When cubic Ir7Cu (No. 225) is calculated with r2SCAN meta-GGA, the elastic modulus c11 is 517 GPa, the elastic modulus c12 is 260 GPa and the elastic modulus c44 is 218 GPa. When orthorhombic TaNbW (No. 42) is calculated with r2SCAN meta-GGA, the elastic modulus c44 is 77.2 GPa, the elastic modulus c55 is 59.1 GPa and the elastic modulus c66 is 37.1 GPa.